Re3P4 (C2/m) was studied in r²SCAN, where its R at λ = 450 nm equals 43 %, its R at λ = 550 nm equals 44 %, its R at λ = 633 nm equals 45 % and its R at λ = 650 nm equals 45 %. Within r²SCAN, Au3Cd5 (I4/mcm, No. 140) is found to have a R at λ = 450 nm of 80 %, a R at λ = 550 nm of 81 %, a R at λ = 633 nm of 82 % and a R at λ = 650 nm of 82 %. AuNi8 (I4/mmm, No. 139) was studied in r²SCAN, where its R at λ = 450 nm equals 65 %, its R at λ = 550 nm equals 71 %, its R at λ = 633 nm equals 74 % and its R at λ = 650 nm equals 74 %. Y2ScRh5Si2 (P4/mbm) was studied in r²SCAN, where its R at λ = 450 nm equals 36 %, its R at λ = 550 nm equals 45 %, its R at λ = 633 nm equals 52 % and its R at λ = 650 nm equals 53 %. Within r2SCAN+rVV10, SbSe (C2/m) is found to have a R at λ = 450 nm of 45 %, a R at λ = 550 nm of 43 %, a R at λ = 633 nm of 41 % and a R at λ = 650 nm of 40 %. Within r²SCAN, AuBa2Pd2 (Immm, No. 71) is found to have a R at λ = 450 nm of 42 %, a R at λ = 550 nm of 41 %, a R at λ = 633 nm of 48 % and a R at λ = 650 nm of 48 %. Within r²SCAN, CsCl-type PdZn is found to have a R at λ = 450 nm of 48 %, a R at λ = 550 nm of 49 %, a R at λ = 633 nm of 62 % and a R at λ = 650 nm of 65 %. Within r²SCAN, GaTiY (P4/nmm, No. 129) is found to have a R at λ = 450 nm of 47 %, a R at λ = 550 nm of 52 %, a R at λ = 633 nm of 53 % and a R at λ = 650 nm of 53 %. LaMg5Ga2 (Immm) was studied in r²SCAN, where its R at λ = 450 nm equals 65 %, its R at λ = 550 nm equals 65 %, its R at λ = 633 nm equals 62 % and its R at λ = 650 nm equals 63 %. Within r2SCAN+rVV10, LaPtSb (P3m1, No. 156) is found to have a R at λ = 450 nm of 44 %, a R at λ = 550 nm of 41 %, a R at λ = 633 nm of 39 % and a R at λ = 650 nm of 40 %. Within r²SCAN, RhZn (C2/m, No. 12) is found to have a R at λ = 450 nm of 61 %, a R at λ = 550 nm of 65 %, a R at λ = 633 nm of 64 % and a R at λ = 650 nm of 63 %. NiSn2Sr (Pnma, No. 62) was studied in r²SCAN, where its R at λ = 450 nm equals 49 %, its R at λ = 550 nm equals 49 %, its R at λ = 633 nm equals 44 % and its R at λ = 650 nm equals 45 %.